| compound | space group | system | theory | lowest Γ-point phonon frequency excluding acoustic modes (imaginary reported as negative) [cm-1] |
|---|---|---|---|---|
| Cu₂Al₂SeSTe₂ | C2 | uniaxially strained by +3% along [010], zero transverse strain | GGA-PBEsol | 59.03 |